{"compound": "ordered W0.75Mo0.25Se2", "space_group": "Imm2, orthorhombic", "system": "ε_biax = -1% in the (001) plane", "method": "PBE+D3(BJ)", "distance from W to its farthest first-shell neighbor [Å]": 2.538, "relative change in the (001) interplanar spacing [%]": 0.267}
{"compound": "W2Co2CuAl3", "space_group": "Pmmm", "system": "at 4 GPa", "method": "DFT (PBE)", "distance from W to its farthest first-shell neighbor [Å]": 2.728, "ΔV/V0 [%]": -2.032}
{"compound": "NbW2TiSi4", "space_group": "Pmm2, orthorhombic", "method": "DFT (r2SCAN)", "distance from W to its farthest first-shell neighbor [Å]": 3.120}
{"compound": "VWHf2O8", "space_group": "C2/m, monoclinic", "system": "ε_biax = -2% in the (001) plane", "method": "DFT (PBE)", "distance from W to its farthest first-shell neighbor [Å]": 1.999, "relative change in the (001) interplanar spacing [%]": 2.424}
{"compound": "WTiO4", "space_group": "Cmmm, orthorhombic", "system": "ε_biax = +1.2% in the (001) plane", "method": "DFT (PBE)", "distance from W to its farthest first-shell neighbor [Å]": 2.033, "relative change in the (001) interplanar spacing [%]": -0.962}
{"compound": "ordered W0.5Mo0.5", "space_group": "Imma, orthorhombic", "system": "-2.4% strain applied along the [010] axis", "method": "DFT (PBEsol)", "distance from W to its farthest first-shell neighbor [Å]": 2.744, "⟨ε⊥⟩ [%]": 0.777}
{"compound": "W3Nb2", "space_group": "Fmmm, orthorhombic", "system": "ε_biax = +3% in the (001) plane", "method": "DFT (PBEsol)", "distance from W to its farthest first-shell neighbor [Å]": 3.286, "relative change in the (001) interplanar spacing [%]": -2.918}
{"compound": "W2MoSi6", "space_group": "C222", "system": "-0.5% biaxial strain in the (001) plane", "method": "DFT (PBEsol)", "distance from W to its farthest first-shell neighbor [Å]": 2.647, "relative change in the (001) interplanar spacing [%]": 0.324}
{"compound": "ordered W0.25Mo0.75Ru3", "space_group": "Pmm2, orthorhombic", "system": "-3% strain applied along the [001] axis", "method": "DFT (PBEsol)", "distance from W to its farthest first-shell neighbor [Å]": 2.752, "⟨ε⊥⟩ [%]": 0.866}
{"compound": "ordered W0.5Mo0.5S3", "space_group": "Amm2, orthorhombic", "system": "ε_biax = +3% in the (001) plane", "method": "rVV10", "distance from W to its farthest first-shell neighbor [Å]": 2.432, "relative change in the (001) interplanar spacing [%]": -6.992}
{"compound": "W3Hf3C5", "space_group": "Cm, monoclinic", "system": "ε_biax = +0.5% in the (001) plane", "method": "DFT (r2SCAN)", "distance from W to its farthest first-shell neighbor [Å]": 2.245, "relative change in the (001) interplanar spacing [%]": -0.331}
{"compound": "Ta2W", "space_group": "Fmmm", "method": "DFT (PBEsol)", "distance from W to its farthest first-shell neighbor [Å]": 2.813}